Simulation summary

SevenNet-l3i5 (machine-learned potential) run on fluorite-type strontium chloride, Pbcn starting configuration (remark: doubtful) finished: energy relative to the Pnnm phase = -17.09 meV per atom
LDA (VWN) run on pyrite-type cobalt ditelluride (remark: doubtful: it includes the strain energy of another functional's geometry) finished: energy relative to the Pnnm phase = -0.69 meV per atom
DFT (LDA) run on indium monosulfide (InS) (P6_3mc) finished: energy relative to the Pnnm phase = 287.0 meV per atom
DFT (LDA) run on P2TeO8 (C2/m) (remark: doubtful: it includes the strain energy of another functional's geometry) finished: energy relative to the Pnnm phase = 33.82 meV per atom
DFT (r2SCAN) run on Al2SiO5 (Cmcm) finished: energy relative to the Pnnm phase = 107.7 meV per atom
PET-OMat-S (machine-learned potential) run on iron diantimonide (FeSb2) (Pnnm), optimized from an orthorhombic Pnn2 cell finished: energy relative to the Pnnm phase = 0.00 meV per atom